Calculated properties

isolated Ru adatom on Mo(110) whose top layer contains Au at a fraction of 1/4 | r2SCAN+rVV10 (remark: the added element's arrangement is assumed) | dTS(ad–Mo), shortest, lowest-barrier hop: 2.19 Å | hTS of the easiest hop (zero at the clean surface's outermost atom): 1.30 Å | Bader charge at the transition state of the lowest-barrier hop: -0.31 e | abs(μ_spin) on the adatom (Hirshfeld, easiest-hop saddle): 0.00 Bohr magnetons
Mo/β-Mo2N(001) (single adatom, clean surface) | rev-vdW-DF2 | dTS(ad–Mo), shortest, lowest-barrier hop: 2.24 Å | hTS of the easiest hop (zero at the clean surface's outermost atom): 1.41 Å | Bader charge at the transition state of the lowest-barrier hop: 0.15 e | abs(μ_spin) on the adatom (Hirshfeld, easiest-hop saddle): 0.00 Bohr magnetons